First-principles data

SrSc<sub>2</sub>Se<sub>4</sub> [#62], temperature: 300 | r²SCAN+rVV10 | r2SCAN BTE lattice thermal conductivity along c at 300 K: 2.41 W/(m K)
NaTmF<sub>4</sub> [#143], temperature: 300 | r²SCAN | r2SCAN BTE lattice thermal conductivity along c at 300 K: 2.72 W/(m K)
3R-LaCuO<sub>2</sub>, temperature: 300 | r²SCAN | r2SCAN BTE lattice thermal conductivity along c at 300 K: 20.51 W/(m K)
RbAgCdTe<sub>2</sub> [#62], temperature: 300 | r²SCAN+rVV10 | r2SCAN BTE lattice thermal conductivity along c at 300 K: 0.55 W/(m K)